Calculations on PbSnS2 [P4/mmm] with SCAN yield an average volume per atom of 25.4 A^3/atom.
Calculations on La6AsP3Se2 [C2] (+0.8% biaxial strain in the (100) plane) with DFT-r2SCAN yield a lowest optical phonon frequency at Γ (imaginary shown as negative) of 91.10 cm⁻¹.